Simulation summary

- Mn2PtPdNi2 in P4/mmm: r²SCAN compression modulus 170 GPa
- tetragonal vanadium cobalt germanide (VCoGe$_2$) in P4/nmm, no. 129, ε$_{biax}$ = -1% in the (001) plane: optB88-vdW density of electronic states g(E) within roughly 0.2 eV on either side of the Fermi level 0.806 states/eV per atom, strain energy 2.367 meV/atom, direction-averaged in-plane stress σ$_{ip}$ (positive for tension) -2.732 GPa